tetragonal CaTi₂Ir₃ (P4/mmm, No. 123), neutral Ir interstitial, 54 atoms/cell by HSE06 (remark: doubtful) => density of states within about 0.4 eV of the Fermi level 0.330 states/eV per atom
tetragonal Ti₂FeRh₅B₂ (P4/mbm, No. 127) by r²SCAN+rVV10 => density of states within about 0.4 eV of the Fermi level 0.651 states/eV per atom, spin polarisation near the Fermi level -6.44 %, largest spin moment on one atom 3.391 μB
cubic Ta₃W₅ (Im3̄m, No. 229), neutral W vacancy defect (next to 6 Ta and 2 W), 32 atoms/cell by HISS => density of states within about 0.4 eV of the Fermi level 0.519 states/eV per atom
cubic Rh₂CuSi (Fm3̄m, No. 225) by optB88-vdW => density of states within about 0.4 eV of the Fermi level 0.457 states/eV per atom
ZrMo₂Se₄Te₂, neutral Mo vacancy defect (next to 5 Se and 1 Te) in a sheet, 27 atoms/cell by LDA => density of states within about 0.4 eV of the Fermi level 0.566 states/eV per atom
TiRh3In2 (P4/mmm) by optB88-vdW => density of states within about 0.4 eV of the Fermi level 0.581 states/eV per atom
Mn2Fe2Co2GaAl (P-4m2), neutral Co vacancy, 32-atom cell by r2SCAN (remark: doubtful: it relaxed to a cell whose proportions differ from the given one's by over 8%) => density of states within about 0.4 eV of the Fermi level 0.783 states/eV per atom, spin polarisation near the Fermi level -39.41 %, net spin moment of the cell 52.95 μB, largest spin moment on one atom 3.425 μB
body-centered cubic Au, substitutional Zr, sublattice concentration 1/32 by r²SCAN+D3(BJ)-ATM => density of states within about 0.4 eV of the Fermi level 0.269 states/eV per atom